{"formula": "monoclinic yttrium scandium aluminum nitride Y2Sc2AlN5", "sg": "Cm", "xc": "PBE", "remark": "doubtful: it includes the strain energy of another functional's geometry", "formation energy per atom [eV per atom]": -1.7}
{"formula": "tetragonal Mo-Co compound MoCo", "sg": "P4/mmm", "xc": "r2SCAN", "remark": "doubtful: it includes the strain energy of another functional's geometry", "formation energy per atom [eV per atom]": 0.2}
{"formula": "RhCo4", "sg": "I4/m", "xc": "RPBE", "remark": "doubtful: it includes the strain energy of another functional's geometry", "formation energy per atom [eV per atom]": 0.1}
{"formula": "monoclinic Sn2Sb2Se2Te3", "sg": "Cm", "xc": "SevenNet-0 (machine-learned potential)", "formation energy per atom [eV per atom]": -0.2}
{"formula": "VTaO4", "sg": "I41md", "xc": "PBE", "remark": "doubtful: it includes the strain energy of another functional's geometry", "formation energy per atom [eV per atom]": -2.7}
{"formula": "CuPt-ordered In2SbAs", "sg": "R3m", "xc": "MACE-MPA-0+D3(BJ) (machine-learned potential)", "formation energy per atom [eV per atom]": -0.1}
{"formula": "rhombohedral potassium chromium sulfide KCrS2", "sg": "R-3m", "xc": "PBEsol", "formation energy per atom [eV per atom]": -1.0}
{"formula": "trigonal NbLiO3", "xc": "PBEsol", "formation energy per atom [eV per atom]": -2.7, "lab value": "formation enthalpy = -1338 kJ/mol"}
{"formula": "orthorhombic Sn2SSe", "sg": "Pmn2_1", "xc": "PET-MAD-S 1.6 (machine-learned potential)", "formation energy per atom [eV per atom]": -0.5}
{"formula": "orthorhombic hafnium titanium silicide HfTiSi4", "sg": "F222", "xc": "PET-MAD-S 1.6 (machine-learned potential)", "formation energy per atom [eV per atom]": -0.5}
{"formula": "tetragonal thallium indium sulfide TlIn3S4", "sg": "I-42m", "xc": "PBEsol", "formation energy per atom [eV per atom]": -0.3}
{"formula": "trigonal Na2TeO3", "sg": "P321", "xc": "r2SCAN", "remark": "doubtful: it includes the strain energy of another functional's geometry", "formation energy per atom [eV per atom]": -1.6, "lab value": "Na2TeO3 (P21/c): formation enthalpy = -1003 kJ/mol"}
{"formula": "tetragonal zinc carbide Zn2C", "sg": "P4_2/mnm", "xc": "r2SCAN", "formation energy per atom [eV per atom]": 0.5}
{"formula": "orthorhombic titanium nickel germanide TiNiGe2", "sg": "Pmn2_1", "xc": "LDA", "remark": "doubtful: it includes the strain energy of another functional's geometry", "formation energy per atom [eV per atom]": -0.4}
{"formula": "Ti5NbN6", "sg": "P-3m1", "xc": "r2SCAN", "formation energy per atom [eV per atom]": -1.8}
{"formula": "SnPtS2Se2", "sg": "C2/m", "case": "sheet, 1 layer", "xc": "vdW-DF2", "formation energy per atom [eV per atom]": -0.3}